Computed values

4H-silicon carbide, defect pair of a P dopant on a Si site and the C self-interstitial, 4H polytype, charge +1, spin 1, on the hexagonal site of Si, about Cs symmetry, nucleus: Si with 4 C at 1.79 to 1.88 Å, 1.79 Å from the atom with the most spin, mean of 2 alike by DD-PBE0 on HSE06 geometries (remark: the isotropic part lacks core polarization) -> Fermi-contact hyperfine coupling a for silicon-29 -32.1 MHz, silicon-29 dipolar hyperfine coupling constant (A∥ − A_iso)/2 -4.41 MHz
β-silicon nitride (P63/m), B dopant on a Si site, charge 0, spin 1/2, about Cs symmetry, nucleus: Si with 4 N at 1.73 to 1.74 Å, 3.41 Å from the atom with the most spin, mean of 4 alike by HSE06 (remark: the isotropic part lacks core polarization) -> Fermi-contact hyperfine coupling a for silicon-29 3.77 MHz, silicon-29 dipolar hyperfine coupling constant (A∥ − A_iso)/2 -0.48 MHz
Si (silicon), defect pair of substitutional Sb and substitutional Zn, charge 0, spin 1/2, about Cs symmetry, nucleus: Si with 4 Si at 2.35 to 2.36 Å, 3.79 Å from the atom with the most spin, mean of 2 alike, the higher in isotropic coupling's size of 2 such by r2SCAN on HSE06 geometries (remark: probably depends on the cell's size; the isotropic part lacks core polarization) -> Fermi-contact hyperfine coupling a for silicon-29 -7.75 MHz, silicon-29 dipolar hyperfine coupling constant (A∥ − A_iso)/2 -2.72 MHz
sinoite (disilicon dinitride oxide), Ti dopant on a Si site, charge -2, spin 1, about C1 symmetry, nucleus: Si with 1 O at 1.64 Å and 3 N at 1.64 to 1.75 Å, 3.01 Å from the atom with the most spin by PBEsol on HSE06 geometries (remark: this charge is never the stable one; the ground state is unsure; the isotropic part lacks core polarization) -> Fermi-contact hyperfine coupling a for silicon-29 -17.1 MHz, silicon-29 dipolar hyperfine coupling constant (A∥ − A_iso)/2 -0.45 MHz
low quartz (silica), defect pair of a C dopant on an O site and a Ge dopant on a Si site, charge 0, spin 1, about C1 symmetry, nucleus: Si with 3 O at 1.60 to 1.62 Å and 1 C at 1.79 Å, 1.79 Å from the atom with the most spin by PBEsol on HSE06 geometries (remark: the isotropic part lacks core polarization) -> Fermi-contact hyperfine coupling a for silicon-29 18.9 MHz, silicon-29 dipolar hyperfine coupling constant (A∥ − A_iso)/2 -1.69 MHz
zincblende SiGe, defect pair of a P dopant on a Si site and an interstitial H atom, an ordered alloy, charge +1, spin 1/2, about C3v symmetry, nucleus: Si with 4 Ge at 2.38 to 2.40 Å, 6.57 Å from the atom with the most spin, mean of 3 alike by HSE06 (remark: this charge is never the stable one; rough, as it's sensitive to the k-mesh; the isotropic part lacks core polarization) -> Fermi-contact hyperfine coupling a for silicon-29 -10.5 MHz, silicon-29 dipolar hyperfine coupling constant (A∥ − A_iso)/2 0.31 MHz